Within LAK, ordered TiPtSn0.75Si0.25 (P-43m) (remark: doubtful: it includes the strain energy of another functional's geometry) is found to have a formation energy of -0.89 eV/atom.
Within r²SCAN, ordered In0.25Ga0.25Al0.5P (Cm) ((001) biaxial strain, ε_∥ = -4.5%, ε_⊥ = 0) (remark: without LO-TO splitting) is found to have a highest zone-center phonon of 503 cm-1.
cadmoselite (CdSe) (+1.6% equibiaxial strain in (11-20)) was studied in HSE, where its computed smallest direct gap equals 1.419 eV. In experiments on unstrained CdSe (P63mc), the band gap is 1.8 eV (295 K).
Ga2AlP2As (Cm) (+1.6% uniaxial strain along [100], other dimensions held) was studied in GGA-PBEsol, where its energy relative to the unstrained cell equals 2.495 meV/atom and its uniaxial stress, positive in tension equals 2.352 GPa.
ordered PdIn0.5Ga0.5 (P4/mmm) was studied in MACE-MPA-0 (machine-learned potential), where its bulk modulus equals 108 GPa.
Within r²SCAN, BaPtZn2Si (I4mm) is found to have a resistivity at 300 K of 24.8 μΩ cm.
Within r²SCAN, Lu2Zr2Ag (I4/mmm) (on the lattice of Sc2Zr2Ag) is found to have a density of states within about 0.2 eV of the Fermi level of 1.089 states/eV per atom.
In3AuAs4 (I-42m) was studied in PET-OMAD-S (machine-learned potential), where its elastic constant C44 equals 8.72 GPa, its Poisson's ratio (Hill average) equals 0.445, its longitudinal speed of sound in a polycrystal equals 3.200 km/s, its transverse speed of sound in a polycrystal equals 1.008 km/s and its elastic Debye temperature equals 113.8 K.